First-principles data

Q: What does DFT-LDA give for tantala [C2/m] (-1.5% biaxial strain in (001), no Poisson relaxation)?
A: The strain energy Es is 12.97 meV atom⁻¹ and the average of the two in-plane principal stresses (tension taken as positive) is -10.01 GPa.